Computed values

monoclinic Lu2Si2O7 (space group C2/m), (110) slab, 15.9 Å film by PBEsol -> IP 6.65 eV